First-principles data

compound, symmetry, case, functional, remark, result
IrRu(10-11) surface, "R-3m, no. 166", film 4.7 angstroms in thickness, DFT-PBE, -, ⟨d_NN⟩ 2.589 Å; film thickness measured between the outermost atomic centers 3.671 Å; separation of the closest pair of atoms 2.558 Å
TiCo(110) surface, "Pm-3m, no. 221", film 16.6 angstroms in thickness, DFT-PBEsol, -, ⟨d_NN⟩ 2.495 Å; film thickness measured between the outermost atomic centers 14.66 Å; separation of the closest pair of atoms 2.346 Å
Al4C2Si, -, "(11-20) film, about 7 Å thick (on the ordered crystal's own axes), with Sn for the outermost Si", DFT-PBE, -, ⟨d_NN⟩ 2.052 Å; thickness excluding van der Waals radii 7.222 Å; nearest-neighbour distance from a substitution site to the rest of the slab 2.660 Å
NiCoGeSi(100) surface, "P2_1, no. 4", film 9.2 angstroms in thickness, DFT-PBE, -, ⟨d_NN⟩ 2.301 Å; film thickness measured between the outermost atomic centers 8.518 Å; separation of the closest pair of atoms 2.217 Å
W2GeSi3, Amm2, "(010) surface, 9.2 Å film", DFT-PBE, -, ⟨d_NN⟩ 2.541 Å; film thickness measured between the outermost atomic centers 7.519 Å; separation of the closest pair of atoms 2.495 Å
NiCoSi4(101) surface, "P4/mmm, no. 123", film 6.2 angstroms in thickness, DFT-PBEsol, -, ⟨d_NN⟩ 2.276 Å; film thickness measured between the outermost atomic centers 4.444 Å; separation of the closest pair of atoms 2.253 Å
PtSnSe4, "C2/c, no. 15", "ultrathin sheet, 1L", PBE+D3(BJ), -, ⟨d_NN⟩ 2.549 Å; thickness excluding van der Waals radii 3.039 Å; a 6.487 Å; length of lattice vector b 7.518 Å
Ga3AsSb2(11-20) surface, "P3m1, no. 156", film 6.3 angstroms in thickness, DFT-PBEsol, -, ⟨d_NN⟩ 2.554 Å; film thickness measured between the outermost atomic centers 4.891 Å; separation of the closest pair of atoms 2.445 Å
AlTa(10-10) surface, "R-3m, no. 166", film 4.2 angstroms in thickness, DFT-PBE, -, ⟨d_NN⟩ 2.700 Å; film thickness measured between the outermost atomic centers 2.514 Å; separation of the closest pair of atoms 2.612 Å
TiGeSi(100) surface, "Fdd2, no. 43", film 6.1 angstroms in thickness, DFT-PBEsol, -, ⟨d_NN⟩ 2.513 Å; film thickness measured between the outermost atomic centers 5.112 Å; separation of the closest pair of atoms 2.467 Å
ZnO, F-43m, "(110) surface, 4.8 Å film", DFT-PBEsol, -, ⟨d_NN⟩ 1.886 Å; film thickness measured between the outermost atomic centers 3.244 Å; separation of the closest pair of atoms 1.850 Å
MgFeF4, -, "(100) film, about 10 Å thick ({110} on the underlying tetragonal axes), with Cl for the outermost F", DFT-PBEsol, -, ⟨d_NN⟩ 2.051 Å; thickness excluding van der Waals radii 10.41 Å; nearest-neighbour distance from a substitution site to the rest of the slab 2.327 Å
Ru2CoPtAl4, P4/mmm, "(110) surface, 10.5 Å film", DFT-PBEsol, -, ⟨d_NN⟩ 2.503 Å; film thickness measured between the outermost atomic centers 8.618 Å; separation of the closest pair of atoms 2.388 Å
WMoTe4, Pm, "sheet, 1 layer", PBE+D3(BJ), -, ⟨d_NN⟩ 2.741 Å; thickness excluding van der Waals radii 4.171 Å; a 3.435 Å; length of lattice vector b 6.282 Å
ZrFePdSi2, I-4m2, "(100) surface, 3.9 Å film", DFT-PBE, doubtful, ⟨d_NN⟩ 2.337 Å; film thickness measured between the outermost atomic centers 2.702 Å; separation of the closest pair of atoms 2.249 Å
wurtzite InAs, P63mc, "(10-10) surface, 14.9 Å film", DFT (r2SCAN), -, ⟨d_NN⟩ 2.618 Å; film thickness measured between the outermost atomic centers 13.04 Å; separation of the closest pair of atoms 2.551 Å